Simulation summary

r²SCAN+rVV10//rev-vdW-DF2 gives Al(CH3)2Cl adsorbed on Al-terminated θ-CuAl2(001) precovered with 21.9 Cu per nm² (1.46 nm² cell) (remark: the same calculation in rev-vdW-DF2 missed its lab check on clean surfaces; the surface itself rearranges; the layer rearranges into a lower form than its reference; an adsorbed state may be short-lived; it may split as it lands; the layer has a lower arrangement that the search missed; the layer is metastable) a chemisorption or physisorption energy (negative if bound) of -2.43 eV and a coverage-induced change in adsorption energy from the clean surface (positive if weaker) of -0.99 eV. RPBE//rev-vdW-DF2 gives H2 adsorbed on Al/Sc-terminated Al3Sc(111) precovered with 13.8 N per nm² (1.16 nm² cell) (remark: the same calculation in rev-vdW-DF2 missed its lab check on clean surfaces; the surface itself rearranges; the layer rearranges into a lower form than its reference; the layer is metastable) a chemisorption or physisorption energy (negative if bound) of 0.02 eV.